DFT results

brownmillerite-type Al2Ca2O5 by derived from r2SCAN and from the RPA on formation and cohesion (on r2SCAN's orbitals) -> absolute deviation of the functional's formation energy E_f from the RPA value 0.062 eV per atom